First-principles data

According to HISS, orthorhombic ordered AlGeSe1.5S0.5 (Fmm2) has a density of states within about 0.4 eV of the Fermi level of 0.191 states/eV per atom. At the PBEsol level, Fe6In5Pb (Immm) shows a density of states within about 0.4 eV of the Fermi level of 0.642 states/eV per atom, a spin polarisation near the Fermi level of -38.86 %, a shear modulus (Hill average) of 63.11 GPa, a Young's modulus (Hill average) of 159.9 GPa, a highest zone-centre vibration of the computed cell of 281.8 cm⁻¹ and a largest spin moment on one atom of 2.028 μB. According to r2SCAN, cubic Sc4PS3 (Pm-3m) has a density of states within about 0.4 eV of the Fermi level of 0.438 states/eV per atom, a shear modulus (Hill average) of 64.51 GPa, a Young's modulus (Hill average) of 160.9 GPa, a highest zone-centre vibration of the computed cell of 347.1 cm⁻¹, an energy of mixing from ScS and ScP in the Fm-3m structure of -39.56 meV/atom and a Poisson's ratio (Hill average) of 0.247. According to vdW-DF2, orthorhombic V3PdCu (Fmm2) has a density of states within about 0.4 eV of the Fermi level of 1.012 states/eV per atom.